Q: What does r²SCAN give for FrKScAgCl6 [F-43m] (remark: doubtful)?
A: The mean electron effective mass is 3.27 m_e.

Q: What does r²SCAN give for ScInN2 [Pm]?
A: The lattice constant a is 5.629 Å, the lattice constant b is 3.258 Å and the lattice constant c is 7.904 Å.

Q: What does r²SCAN give for BaSrCa2Zr2Ti2O12 [R3m]?
A: The density is 4.880 g/cm³, the mean distance to the nearest neighbour is 2.094 Å, the lattice constant a is 5.684 Å, the lattice constant c is 28.29 Å, the mean distance from Sr to its 12 nearest neighbours is 2.851 Å and the mean distance from Ca to its 12 nearest neighbours is 2.854 Å.

Q: What does PBEsol give for the (110) surface of Cs2MnCl6 [Fm-3m] (10.7 Å film)?
A: The surface energy is 0.1 J/m2.